Calculated properties

At the transition-state theory on rev-vdW-DF2//r2SCAN+rVV10 level, MoCl5 adsorbed on a full inhibitor layer of pivalic acid (bound by tBuCOOH + OH* → C5H9O2* + H2O; 2.8 per nm²) on a-SiO₂ with a surface OH coverage of 4.1 per nm² (1.45 nm² cell, gas at 10 Pa) (remark: not checked against measurements; one patch of a glass that a learned potential made; the slab has a lower form; with estimated vibrations) shows a log10 θ_eq of the intact molecule at 400 °C, neglecting reactions of -8.3.